First-principles data

## CSe2 [Cmce], at a pressure of 2 GPa
PET-MAD-S 1.6+D3(BJ) (machine-learned potential) results
enthalpy difference with respect to the P42/mnm structure: -37.80 meV atom⁻¹

## CTe2 [Pbcn], at 2 GPa
r2SCAN+rVV10 results
remark: doubtful
enthalpy difference with respect to the P42/mnm structure: -40.31 meV atom⁻¹

## CS2 [Pbcn], at 1.5 GPa
r2SCAN-L results
remark: doubtful: it includes the strain energy of another functional's geometry
enthalpy difference with respect to the P42/mnm structure: -9.61 meV atom⁻¹